DFT results

PET-OMat-S (machine-learned potential) gives SnMg₅Se₄Te₂ [P3m1] (remark: without LO-TO splitting) an ω_max(Γ) of 292 cm^-1.
SevenNet-l3i5 (machine-learned potential) gives Pb₃SrTa₂O₉ [P3̄m1] (remark: without LO-TO splitting) an ω_max(Γ) of 833 cm^-1.